compound  system  functional  remark  defect-induced In 3d core-level binding-energy shift without final-state effects, for an individual atom 3.4 Å from the defect centre [eV]  defect-induced Zn 2p core-level binding-energy shift without final-state effects, for an individual atom 3.4 Å from the defect centre [eV]  defect-induced O 1s core-level binding-energy shift without final-state effects, for an individual atom 3.4 Å from the defect centre [eV]  defect-induced Zn 2p core-level binding-energy shift without final-state effects, for an individual atom 3.5 Å from the defect centre [eV]
amorphous HfO2 on amorphous InGaZnO4  O vacancy (charge +2; 6.3 Å into the amorphous InGaZnO4 from the interface; nearest its centre are O at 2.6 Å, Ga at 2.6 Å and O at 2.7 Å) in a stack  PBEsol on HSE06 geometries  atoms' shifts narrowly missed their lab check; one small model of the interface; includes a wider rearrangement of the stack; atoms move off their sites  0.87  0.14  0.12  0.26